At the r²SCAN+rVV10 level, Pb3AsO4Br3 (R3m) shows an energy offset between the first and second valence bands of 0.00 eV.